* LiNi4O5 (space group I4/m): r²SCAN bulk modulus 187 GPa